First-principles data

* bare m-HfO2(-111), band of the antisymmetric Hf-O stretch of O bonded to three Hf and Mo (one mode per cell) at the reacting site after the step MoCl5 → MoCl4* + Cl*, 1.3 nm² cell: r2SCAN+rVV10 (remark: the product may have lower forms) mean bond distance of the stretching bonds 2.128 Å, longitudinal Cartesian force constant between the bonded atoms 6.0 eV/Å²
* otherwise H-covered Si(110), band of the Ge-Si stretch of SiH2 bonded to C and Ge (one mode per cell) at the reacting site after the step SiH3CH3(g) → SiH2CH3* + H* (at two bonded surface atoms (bare Ge and bare Ge)), 1.3 nm² cell: rev-vdW-DF2 (remark: the product may have lower forms) mean bond distance of the stretching bonds 2.408 Å